Simulation summary

formula, symmetry, case, measured, method, remark, result
PtCu3Al4, P4/mmm, -, -, HSE06, -, lowest zone-center optical phonon frequency (negative if imaginary) 72.85 cm^-1
AgCs2GaF6, P-3m1, on the lattice of AgTl2GaF6, -, r2SCAN, -, "lowest zone-center optical phonon frequency (negative if imaginary) 39.07 cm^-1; relative permittivity ε_r (electronic contribution, averaged over directions) 2.339; mean long-wavelength refractive index 1.529; refractive index difference n_e − n_o 0.030"
InTa₃, No. 223, at 6 GPa, -, PBEsol, doubtful, lowest zone-center optical phonon frequency (negative if imaginary) 70.22 cm^-1
V₂ZrHfGe₂, No. 107, -, -, MACE-MPA-0 (machine-learned potential), -, lowest zone-center optical phonon frequency (negative if imaginary) 102.0 cm^-1
PtAgNaH₆, No. 149, -, -, HSE06, -, lowest zone-center optical phonon frequency (negative if imaginary) 33.79 cm^-1
W₃SSe₅, No. 156, on the lattice of Zr3SSe5, -, rVV10, -, lowest zone-center optical phonon frequency (negative if imaginary) 12.79 cm^-1
AlMg₂Zn₃Y₃La₃, No. 44, -, -, PBEsol, -, lowest zone-center optical phonon frequency (negative if imaginary) 42.86 cm^-1
PdNa₂C₂, No. 164, -1.2% uniaxial strain along [0001], -, PBEsol, -, lowest zone-center optical phonon frequency (negative if imaginary) 85.13 cm^-1
Na2ZnSiSe2S2, C2, -, -, PBEsol, -, "lowest zone-center optical phonon frequency (negative if imaginary) 64.37 cm^-1; relative permittivity ε_r (electronic contribution, averaged over directions) 5.121; mean long-wavelength refractive index 2.263"
wurtzite GaP, P63mc, +3% biaxial strain in the (11-20) plane, "unstrained GaP (F-43m): thermal conductivity 75.2 W/(m K) (300 K); unstrained GaP (cubic, F-43m): thermal conductivity 75.2 W/(m K) (298 K)", r2SCAN, -, "lowest zone-center optical phonon frequency (negative if imaginary) 85.48 cm^-1; Tr(κ_L)/3 at 300 K 68.17 W/m·K; κ_L (⊥ c, 300 K) 71.83 W/m·K; isotopically pure lattice thermal conductivity κ_pure at 300 K, averaged over x, y and z 72.32 W/m·K"
AgCs₂Cl₇, No. 139, +0.8% uniaxial strain along [001], -, PBEsol, -, lowest zone-center optical phonon frequency (negative if imaginary) 34.16 cm^-1
ZnRu₂W, No. 225, -, -, vdW-DF-cx, -, lowest zone-center optical phonon frequency (negative if imaginary) 140.2 cm^-1
Ba3P2, P-3m1, -, -, PBEsol, -, lowest zone-center optical phonon frequency (negative if imaginary) 68.13 cm^-1
scheelite-type ZrGeO₄, -, -, -, r2SCAN, -, lowest zone-center optical phonon frequency (negative if imaginary) 169.3 cm^-1
CdK₂SiSe₄, No. 121, -, -, PBEsol, -, "lowest zone-center optical phonon frequency (negative if imaginary) 59.09 cm^-1; relative permittivity ε_r (electronic contribution, averaged over directions) 5.484; mean long-wavelength refractive index 2.342; refractive index difference n_e − n_o 0.333"
AlB4P3As2, R3m, at 6 GPa, -, GFN1-xTB (tight binding), -, lowest zone-center optical phonon frequency (negative if imaginary) 25.12 cm^-1
InScS₂, No. 166, -, -, LDA, -, lowest zone-center optical phonon frequency (negative if imaginary) 60.35 cm^-1
InCoMn₂, No. 216, "-1.5% biaxial strain in the (111) plane, other dimensions held", -, r2SCAN, not the ground state, lowest zone-center optical phonon frequency (negative if imaginary) 151.1 cm^-1
PbGeSi₄, No. 8, -, -, PBEsol, -, "lowest zone-center optical phonon frequency (negative if imaginary) 56.09 cm^-1; Tr(κ_L)/3 at 300 K 19.45 W/m·K; isotopically pure lattice thermal conductivity κ_pure at 300 K, averaged over x, y and z 20.04 W/m·K"
chalcopyrite AlCuSe₂, -, +1% biaxial strain in the (100) plane, "unstrained AlCuSe2 (I-42d): electronic permittivity 6.3 (298 K, from refractive index squared); unstrained AlCuSe2 (chalcopyrite, I-42d): refractive index 2.6", r2SCAN, -, "lowest zone-center optical phonon frequency (negative if imaginary) 65.00 cm^-1; relative permittivity ε_r (electronic contribution, averaged over directions) 6.974; mean long-wavelength refractive index 2.641"
MgTa₃, No. 123, on the lattice of Ta3In, -, HSE06, -, lowest zone-center optical phonon frequency (negative if imaginary) 100.2 cm^-1
Sn₄NiPd, No. 166, on the lattice of CoNiSn4, -, HSE06, -, lowest zone-center optical phonon frequency (negative if imaginary) 69.80 cm^-1
Ta₂ScLaO₈, No. 5, -, -, PBEsol, -, "lowest zone-center optical phonon frequency (negative if imaginary) 81.98 cm^-1; relative permittivity ε_r (electronic contribution, averaged over directions) 5.118; mean long-wavelength refractive index 2.262"
CdAg₂SiTe₄, No. 121, -, -, r2SCAN, -, lowest zone-center optical phonon frequency (negative if imaginary) 28.41 cm^-1
Ge2Sn4SiC, Amm2, +0.8% uniaxial strain along [100], -, PET-MAD-S 1.6 (machine-learned potential), -, lowest zone-center optical phonon frequency (negative if imaginary) 46.77 cm^-1
ZnAg₂SiS₂Te₂, No. 42, -, -, PET-OMAD-S (machine-learned potential), -, lowest zone-center optical phonon frequency (negative if imaginary) 32.87 cm^-1
ZnCa₄O₅, No. 79, -, -, HSE06, -, lowest zone-center optical phonon frequency (negative if imaginary) 99.81 cm^-1
L12 Pd₃Fe, -, +4.5% biaxial strain in the (110) plane, -, PBEsol, -, lowest zone-center optical phonon frequency (negative if imaginary) 97.53 cm^-1
Zn₂Cd₂STe₂Se, No. 6, -, -, PBEsol, -, lowest zone-center optical phonon frequency (negative if imaginary) 28.68 cm^-1
Ti2InGa, P4/mmm, -, -, r2SCAN, -, lowest zone-center optical phonon frequency (negative if imaginary) 103.9 cm^-1
Sc₅SbP₄, No. 71, on the lattice of Y5SbP4, -, PBEsol, -, lowest zone-center optical phonon frequency (negative if imaginary) 63.62 cm^-1
ZnTlAlS4, I-4, -, -, PBEsol, -, lowest zone-center optical phonon frequency (negative if imaginary) 73.92 cm^-1